Simulation summary

Calculations on P_N–Ca_Ga in GaN (charge 0, C3v symmetry, atom: the defect's P, with 3 Ga and 1 Ca as neighbours) with DFT-r2SCAN yield an on-site force constant (stiffest axis, with all other atoms held) of 20.2 eV/Å², an on-site force constant (middle axis, with all other atoms held) of 19.9 eV/Å² and an on-site force constant (softest axis, with all other atoms held) of 11.5 eV/Å².
Calculations on O_i–H_i in orthorhombic HfO2 in #29 (charge -1, at a 3-fold site of O, C1 symmetry, atom: the defect's O, with 1 H, 3 Hf and 4 O as neighbours) with DFT-r2SCAN yield an on-site force constant (stiffest axis, with all other atoms held) of 48.6 eV/Å², an on-site force constant (middle axis, with all other atoms held) of 19.5 eV/Å² and an on-site force constant (softest axis, with all other atoms held) of 11.3 eV/Å².